Zr3TaC4 (space group Cmmm, No. 65); DFT (r2SCAN); volume 12.5 Å³ per atom